Calculated properties

Q: What does r2SCAN give for recoil-free γ-ray resonance absorption by tin-119 in SnGaRhRu (space group No. 216)?
A: The δ(Sn) relative to CaSnO$_3$ or SnO$_2$ is 1.37 mm/s and the tin quadrupole splitting Δ is 0.00 mm/s.

Task: estimate the r2SCAN result for recoil-free γ-ray resonance absorption by tin-119 in cubic tin tungstate.
Answer: δ(Sn) relative to CaSnO$_3$ or SnO$_2$ 3.53 mm/s, tin quadrupole splitting Δ 1.75 mm/s, principal component of the electric field gradient at the tin site -21.1 ×10²¹ V/m² and η$_Q$(Sn) 0.00

Task: estimate the r2SCAN result for recoil-free γ-ray resonance absorption by tin-119 in SnPd$_2$Mg$_8$ (space group No. 44).
Answer: δ(Sn) relative to CaSnO$_3$ or SnO$_2$ 1.95 mm/s, tin quadrupole splitting Δ -0.16 mm/s, principal component of the electric field gradient at the tin site 1.92 ×10²¹ V/m² and η$_Q$(Sn) 0.31

Q: What does r2SCAN give for the 119Sn Mössbauer spectrum of Y2Pd4SnGe3 (space group P-4m2)?
A: The δ(Sn) relative to CaSnO$_3$ or SnO$_2$ is 1.74 mm/s, the tin quadrupole splitting Δ is 1.10 mm/s, the principal component of the electric field gradient at the tin site is -13.3 ×10²¹ V/m² and the η$_Q$(Sn) is 0.00.

Q: What does r2SCAN+rVV10 give for recoil-free γ-ray resonance absorption by tin-119 in rocksalt tin telluride (space group No. 225)?
A: The δ(Sn) relative to CaSnO$_3$ or SnO$_2$ is 3.49 mm/s and the tin quadrupole splitting Δ is 0.00 mm/s.

Task: estimate the r2SCAN result for the 119Sn Mössbauer spectrum of Mg3RuRh2Sn3 (space group P-62m).
Answer: δ(Sn) relative to CaSnO$_3$ or SnO$_2$ 1.73 mm/s, tin quadrupole splitting Δ -1.27 mm/s, principal component of the electric field gradient at the tin site 13.7 ×10²¹ V/m² and η$_Q$(Sn) 0.89

Q: What does r2SCAN give for recoil-free γ-ray resonance absorption by tin-119 in SnPtLu (space group No. 189)?
A: The δ(Sn) relative to CaSnO$_3$ or SnO$_2$ is 1.57 mm/s, the tin quadrupole splitting Δ is -0.64 mm/s, the principal component of the electric field gradient at the tin site is 7.04 ×10²¹ V/m² and the η$_Q$(Sn) is 0.75.

Q: What does r2SCAN give for recoil-free γ-ray resonance absorption by tin-119 in SnGa (space group No. 59)?
A: The δ(Sn) relative to CaSnO$_3$ or SnO$_2$ is 2.90 mm/s, the tin quadrupole splitting Δ is 0.29 mm/s, the principal component of the electric field gradient at the tin site is -3.36 ×10²¹ V/m² and the η$_Q$(Sn) is 0.38.

Q: What does r2SCAN+rVV10 give for the 119Sn Mössbauer spectrum of Y4SnTe2S (space group Imma)?
A: The δ(Sn) relative to CaSnO$_3$ or SnO$_2$ is 1.87 mm/s, the tin quadrupole splitting Δ is 0.06 mm/s, the principal component of the electric field gradient at the tin site is -0.72 ×10²¹ V/m² and the η$_Q$(Sn) is 0.72.

Q: What does r2SCAN give for the 119Sn Mössbauer spectrum of Ca2Au7Sn (space group P-4m2)?
A: The δ(Sn) relative to CaSnO$_3$ or SnO$_2$ is 2.05 mm/s, the tin quadrupole splitting Δ is 0.63 mm/s, the principal component of the electric field gradient at the tin site is -7.57 ×10²¹ V/m² and the η$_Q$(Sn) is 0.00.

Q: What does r2SCAN+rVV10 give for recoil-free γ-ray resonance absorption by tin-119 in SnCuGdTe$_3$ (space group No. 63)?
A: The δ(Sn) relative to CaSnO$_3$ or SnO$_2$ is 3.73 mm/s, the tin quadrupole splitting Δ is 0.42 mm/s, the principal component of the electric field gradient at the tin site is -4.80 ×10²¹ V/m² and the η$_Q$(Sn) is 0.55.

Q: What does r2SCAN give for the 119Sn Mössbauer spectrum of Pd9Au2Sn (space group P4/mmm)?
A: The δ(Sn) relative to CaSnO$_3$ or SnO$_2$ is 1.48 mm/s, the tin quadrupole splitting Δ is 0.26 mm/s, the principal component of the electric field gradient at the tin site is -3.18 ×10²¹ V/m² and the η$_Q$(Sn) is 0.00.

Q: What does r2SCAN give for recoil-free γ-ray resonance absorption by tin-119 in SnIn$_3$Sr (space group No. 63)?
A: The δ(Sn) relative to CaSnO$_3$ or SnO$_2$ is 2.07 mm/s, the tin quadrupole splitting Δ is -0.37 mm/s, the principal component of the electric field gradient at the tin site is 4.33 ×10²¹ V/m² and the η$_Q$(Sn) is 0.36.

Q: What does r2SCAN give for recoil-free γ-ray resonance absorption by tin-119 in Sn$_2$InPd$_7$ (space group No. 139)?
A: The δ(Sn) relative to CaSnO$_3$ or SnO$_2$ is 1.70 mm/s, the tin quadrupole splitting Δ is 0.63 mm/s, the principal component of the electric field gradient at the tin site is -7.58 ×10²¹ V/m² and the η$_Q$(Sn) is 0.00.

Q: What does r2SCAN give for recoil-free γ-ray resonance absorption by tin-119 in Sn$_2$Rh$_3$La (space group No. 191)?
A: The δ(Sn) relative to CaSnO$_3$ or SnO$_2$ is 1.60 mm/s, the tin quadrupole splitting Δ is 1.23 mm/s, the principal component of the electric field gradient at the tin site is -14.9 ×10²¹ V/m² and the η$_Q$(Sn) is 0.00.

Task: estimate the r2SCAN result for recoil-free γ-ray resonance absorption by tin-119 in SnInPt$_2$Ca (space group No. 11).
Answer: δ(Sn) relative to CaSnO$_3$ or SnO$_2$ 1.63 mm/s, tin quadrupole splitting Δ 0.49 mm/s, principal component of the electric field gradient at the tin site -5.41 ×10²¹ V/m² and η$_Q$(Sn) 0.75

Q: What does r2SCAN give for recoil-free γ-ray resonance absorption by tin-119 in SnV$_2$Ta (space group No. 123)?
A: The δ(Sn) relative to CaSnO$_3$ or SnO$_2$ is 1.38 mm/s, the tin quadrupole splitting Δ is -0.51 mm/s, the principal component of the electric field gradient at the tin site is 6.10 ×10²¹ V/m² and the η$_Q$(Sn) is 0.00.

Q: What does r2SCAN give for recoil-free γ-ray resonance absorption by tin-119 in pyrochlore thulium stannate?
A: The δ(Sn) relative to CaSnO$_3$ or SnO$_2$ is 0.12 mm/s, the tin quadrupole splitting Δ is -0.91 mm/s, the principal component of the electric field gradient at the tin site is 11.0 ×10²¹ V/m² and the η$_Q$(Sn) is 0.00.

Task: estimate the r2SCAN result for the 119Sn Mössbauer spectrum of SrSn2F6 (space group C2/c).
Answer: δ(Sn) relative to CaSnO$_3$ or SnO$_2$ 3.26 mm/s, tin quadrupole splitting Δ 1.83 mm/s, principal component of the electric field gradient at the tin site -21.7 ×10²¹ V/m² and η$_Q$(Sn) 0.35

Q: What does r2SCAN give for recoil-free γ-ray resonance absorption by tin-119 in SnCa$_3$H$_2$ (space group No. 63)?
A: The δ(Sn) relative to CaSnO$_3$ or SnO$_2$ is 1.76 mm/s, the tin quadrupole splitting Δ is 0.51 mm/s, the principal component of the electric field gradient at the tin site is -6.12 ×10²¹ V/m² and the η$_Q$(Sn) is 0.13.

Q: What does r2SCAN give for recoil-free γ-ray resonance absorption by tin-119 in SnVTa (space group No. 63)?
A: The δ(Sn) relative to CaSnO$_3$ or SnO$_2$ is 1.52 mm/s, the tin quadrupole splitting Δ is -0.24 mm/s, the principal component of the electric field gradient at the tin site is 2.71 ×10²¹ V/m² and the η$_Q$(Sn) is 0.63.

Q: What does r2SCAN give for recoil-free γ-ray resonance absorption by tin-119 in Sn$_2$Mg$_5$Sr (space group No. 71)?
A: The δ(Sn) relative to CaSnO$_3$ or SnO$_2$ is 1.88 mm/s, the tin quadrupole splitting Δ is 0.34 mm/s, the principal component of the electric field gradient at the tin site is -3.94 ×10²¹ V/m² and the η$_Q$(Sn) is 0.59.

Q: What does r2SCAN give for recoil-free γ-ray resonance absorption by tin-119 in Cu$_2$Mn$_3$SnP$_6$O$_{24}$ (space group No. 1)?
A: The δ(Sn) relative to CaSnO$_3$ or SnO$_2$ is -0.21 mm/s, the tin quadrupole splitting Δ is 0.74 mm/s, the principal component of the electric field gradient at the tin site is -8.62 ×10²¹ V/m² and the η$_Q$(Sn) is 0.46.

Task: estimate the r2SCAN result for the 119Sn Mössbauer spectrum of Y3SnS6 (space group Cmc21).
Answer: δ(Sn) relative to CaSnO$_3$ or SnO$_2$ 2.39 mm/s, tin quadrupole splitting Δ -0.48 mm/s, principal component of the electric field gradient at the tin site 5.36 ×10²¹ V/m² and η$_Q$(Sn) 0.70

Task: estimate the r2SCAN+rVV10 result for the 119Sn Mössbauer spectrum of Cs2AgSnBr5 (space group Cmc21).
Answer: δ(Sn) relative to CaSnO$_3$ or SnO$_2$ 4.16 mm/s, tin quadrupole splitting Δ 0.62 mm/s, principal component of the electric field gradient at the tin site -7.30 ×10²¹ V/m² and η$_Q$(Sn) 0.41

Task: estimate the r2SCAN result for the 119Sn Mössbauer spectrum of MgCoRuSn (space group F-43m).
Answer: δ(Sn) relative to CaSnO$_3$ or SnO$_2$ 1.22 mm/s, tin quadrupole splitting Δ 0.00 mm/s, principal component of the electric field gradient at the tin site 0.011 ×10²¹ V/m² and η$_Q$(Sn) 0.00

Q: What does r2SCAN give for recoil-free γ-ray resonance absorption by tin-119 in SnGaY$_4$O (space group No. 63)?
A: The δ(Sn) relative to CaSnO$_3$ or SnO$_2$ is 1.73 mm/s, the tin quadrupole splitting Δ is -0.41 mm/s, the principal component of the electric field gradient at the tin site is 4.41 ×10²¹ V/m² and the η$_Q$(Sn) is 0.84.

Q: What does r2SCAN give for the 119Sn Mössbauer spectrum of La6CoSn2 (space group Fm-3m)?
A: The δ(Sn) relative to CaSnO$_3$ or SnO$_2$ is 1.78 mm/s and the tin quadrupole splitting Δ is 0.00 mm/s.

Task: estimate the r2SCAN result for recoil-free γ-ray resonance absorption by tin-119 in titanium tin carbide MAX phase.
Answer: δ(Sn) relative to CaSnO$_3$ or SnO$_2$ 2.04 mm/s, tin quadrupole splitting Δ 2.44 mm/s, principal component of the electric field gradient at the tin site -29.5 ×10²¹ V/m² and η$_Q$(Sn) 0.00

Task: estimate the r2SCAN result for recoil-free γ-ray resonance absorption by tin-119 in SnAu$_4$Mg$_2$Y (space group No. 166).
Answer: δ(Sn) relative to CaSnO$_3$ or SnO$_2$ 2.22 mm/s, tin quadrupole splitting Δ -0.53 mm/s, principal component of the electric field gradient at the tin site 6.40 ×10²¹ V/m² and η$_Q$(Sn) 0.00

Q: What does r2SCAN give for the 119Sn Mössbauer spectrum of AgSnF5 (space group C2/c)?
A: The δ(Sn) relative to CaSnO$_3$ or SnO$_2$ is -0.18 mm/s, the tin quadrupole splitting Δ is -1.62 mm/s, the principal component of the electric field gradient at the tin site is 19.4 ×10²¹ V/m² and the η$_Q$(Sn) is 0.16.

Q: What does r2SCAN+rVV10 give for the 119Sn Mössbauer spectrum of SrSn2Cl6·5H2O (space group C2/c)?
A: The δ(Sn) relative to CaSnO$_3$ or SnO$_2$ is 3.98 mm/s, the tin quadrupole splitting Δ is 0.84 mm/s, the principal component of the electric field gradient at the tin site is -9.75 ×10²¹ V/m² and the η$_Q$(Sn) is 0.46.